formula & space group & system & functional & remark & result & measured \\
\hline
NbRh3 & Pm-3m & - & HSE06 hybrid DFT & doubtful: it includes the strain energy of another functional's geometry & formation enthalpy -0.71 eV/atom & - \\
Nb$_3$Cr & Fm$\bar{3}$m, cubic & neutral vacant Nb site (VNb) (next to 4 Cr and 4 Nb), periodic cell with 32 atoms & r2SCAN meta-GGA & - & near-Fermi-level density of states (DOS, window half-width ≈ 0.4 eV) 1.125 states/eV per atom & - \\
LiBC (lithium borocarbide) & P6$_3$/mmc, hexagonal & (11$\bar{2}$0) surface, 6.9 Å thick film & vdW-DF-cx & - & computed energy gap 1.13 eV & - \\
Sc5MnCu4 & P4/mmm & (110) surface, 6.7 Å film & r2SCAN+rVV10 & - & surface energy γ 1.54 J/m² & - \\
Sc$_2$NbZn & P4/mmm, tetragonal & - & r2SCAN meta-GGA & - & formation enthalpy -0.12 eV/atom & - \\
V5S8 & C2/m & Ga substituting for S (site 2 of 3), 1 in 16 & PBEsol+DMFT & - & maximum dynamically screened moment of a d shell in the paramagnetic state 2.471 Bohr magnetons; largest equal-time local magnetic moment of any d shell 2.772 Bohr magnetons & - \\
Al2B2PSb2As & Cm & - & vdW-DF2 & - & near-Fermi-level density of states (DOS, window half-width ≈ 0.4 eV) 0.099 states/eV per atom & - \\
Ag$_2$FeSnS$_4$ & Fmm2, orthorhombic & Al dopant on a Sn site (AlSn), 1 out of 4 & HSE06 hybrid DFT & - & computed largest energy gap near the Fermi level 0.951 eV; computed energy separation between the highest filled and lowest empty states 0.951 eV; M$_{tot}$ per cell 1 Bohr magnetons; maximum atom-resolved spin moment 3.813 Bohr magnetons & - \\
In3BN4 & P63mc & P substituting for N (site 1 of 2), 1 in 16 & r2SCAN+SOC & doubtful: it includes the strain energy of another functional's geometry & substitutional energy 1.17 eV & - \\
(1 0 0)-oriented Cu$_2$ZnO$_3$ surface & Pmmn, orthorhombic & 5.9 Å thick film & r2SCAN meta-GGA & - & mean nearest-neighbour distance 1.886 Å; film thickness (nucleus to nucleus) 4.041 Å; minimum nearest-neighbour distance 1.828 Å & - \\
(1 0 0)-oriented ordered In$_{0.4}$Ga$_{0.6}$Sb surface & I$\bar{4}$m2, tetragonal & 4.4 Å thick film & PBEsol+D3 & - & VBM depth below vacuum 4.66 eV & - \\
SrTa$_3$O$_6$ & R3m, rhombohedral & K dopant on a Sr site (KSr), 1 out of 5 & DFT (PBEsol) & - & substitutional energy 0.52 eV & - \\
(10$\bar{1}$0)-oriented LaAg$_2$Sn surface & P6$_3$/mmc, hexagonal & 12.4 Å thick film & HSE12 & - & near-Fermi-level density of states (DOS, window half-width ≈ 0.2 eV) 0.457 states/eV per atom & - \\
SrPd$_2$Bi$_2$ & P$\bar{1}$, triclinic & - & HSE12s & - & near-Fermi-level density of states (DOS, window half-width ≈ 0.4 eV) 0.392 states/eV per atom & - \\
CeCoSi & P4/nmm, tetragonal & - & DFT (PBEsol) & - & length of lattice vector a 3.951 Å; unit-cell edge length c 6.685 Å & a = 4.036, c = 6.935 Å (PbFCl type, single crystal) \\
(1 0 1)-oriented CaMg$_5$Y$_4$ surface & P4/mmm, tetragonal & 11.1 Å thick film & SOGGA & - & near-Fermi-level density of states (DOS, window half-width ≈ 0.2 eV) 1.251 states/eV per atom & - \\
LaCu2Au & Cmcm & - & HSEsol & - & mean atomic volume 19.9 Å3/atom & - \\
ordered In$_{0.5}$Ga$_{0.5}$Se & P4/mmm, tetragonal & - & r2SCAN meta-GGA & - & near-Fermi-level density of states (DOS, window half-width ≈ 0.4 eV) 0.355 states/eV per atom & - \\
Nb$_4$SnC$_2$S & P$\bar{6}$m2, hexagonal & - & DFT (PBEsol) & - & near-Fermi-level density of states (DOS, window half-width ≈ 0.2 eV) 0.448 states/eV per atom; modulus of rigidity (Hill average) 98.21 GPa; Hill Young's modulus E$_H$ 251.6 GPa; C11 307.1 GPa; C12 108.2 GPa; C13 147.0 GPa & - \\
(10$\bar{1}$0)-oriented Rb$_2$PuCl$_6$ surface & P$\bar{3}$m1, trigonal & 6.3 Å thick film & HSE06 hybrid DFT & - & magnetic moment per atom 0.44 μB per atom & - \\
B$_2$Si$_2$Ge$_2$AsP & P$\bar{4}$, tetragonal & - & MS2 & doubtful: it includes the strain energy of another functional's geometry & formation enthalpy -0.05 eV/atom & - \\
Sr$_5$N$_2$Se$_2$ & C2/m, monoclinic & - & DFT (PBEsol) & - & incompressibility 48 GPa & - \\
TiSnSSe$_3$ & Pm, monoclinic & freestanding sheet, 1L nanosheet & r2SCAN+D3(BJ) & - & near-Fermi-level density of states (DOS, window half-width ≈ 0.2 eV) 0.179 states/eV per atom & - \\
Fe$_6$ZrGe$_4$ & R$\bar{3}$m, rhombohedral & - & DFT-LDA & not the ground state; doubtful: it includes the strain energy of another functional's geometry & formation enthalpy -0.20 eV/atom & - \\